When a surface Al atom (bonded to F and 2 O, and to C of the adsorbate; 1.1 Å below the adsorbate-free surface's top heavy atom) beside reacted CF2 (split into CF (on Al and O) and F (on Al)) on amorphous Al₂O₃ bearing 7.2 fluorine atoms per square nanometer (at a coverage of 0.90/nm²) is calculated with r2SCAN+rVV10 (remark: one small patch, and a learned potential made the glass; the surface is metastable, as it has a lower form; other products may be lower), the Al-F bond distance is 1.64 Å, the shortest Al–O bond is 1.74 Å, the largest bond length d(Al–O) is 1.83 Å and the Al(surface)-C(adsorbate) bond distance is 2.05 Å.